Task: estimate the HSE06 ΔSCF on r2SCAN+rVV10 geometries result for a surface Si atom (bonded to 3 Si, and to Cl of the adsorbate; 0.3 Å below the adsorbate-free surface's top heavy atom; one of 3 alike) beside reacted MoCl5 (split into Cl3Mo (on Si) and 2 × Cl (on Si)) on bare Si(100) slab with p(2×2) dimer buckling (adsorbed at a surface density of 0.85 × 10¹⁴ per cm²) (remark: its lab check passed, but had no case like this; other products may be lower).
Answer: core-level Si 2p3/2 binding energy (from the vacuum level of the adsorbate-free surface, calibrated to one measured line) 105.21 eV and core-level Si 2p3/2 binding-energy shift (relative to the substrate's own line) 0.92 eV